First-principles data

Compound, Space group, Theory, Enthalpy of formation [eV per atom]
Co19NiAl15, I4, r²SCAN, -0.42